Computed values

amorphous InGaZnO4 surface with 6.9 OH groups per nm², those unreacted O-H bonds that were held in place (3 per cell) around the step O-H* + O-WF5* → (O)2WF4* + HF (earlier: WF6 binds at O-H and loses F as HF), A_cell = 1.2 nm² | finite-field PBEsol (remark: not checked against measurements; one small patch, and a learned potential made the glass; each bond is taken as a local mode) | summed infrared intensity of their stretches (before the step, field normal to the surface): 57 km/mol